We ran HSE06 on VMoF6 (space group R-3) (+0.75% uniaxial strain along [11-20]) and found that its total magnetic moment per atom is 0.62 μB/atom. We ran HSE06 on MnSiO3 (space group R-3) (on the lattice of MnGeO3) and found that its total magnetic moment per atom is 0.00 μB/atom. We ran PBEsol+SOC on Zr2Fe2Sn (space group Cmmm) and found that its total magnetic moment per atom is 0.31 μB/atom. We ran PBEsol+SOC on MnTe (space group P63/mmc) (remark: not the ground state) and found that its total magnetic moment per atom is 1.82 μB/atom.